Calculated properties

crystal, symmetry, case, experimental value, theory, calculated bandgap [eV]
MgBe₅B₄O₁₂, No. 10, -, -, HSE06@PBE, 7.34
(0001) α-quartz germanium(IV) oxide surface, No. 152, 5.7 Å thick layer, "bulk GeO2 (hexagonal, quartz type, P3121): band gap = 6.6 eV", PBE+D3(BJ), 2.21